DFT results

Within vdW-DF3-opt2, the (110) monoclinic Bi$_3$CuO$_6$ surface (space group P2/m) (film 6.3 angstroms in thickness) (remark: doubtful: it includes the strain energy of another functional's geometry) is found to have an E$_{surf}$ of 0.51 J/m².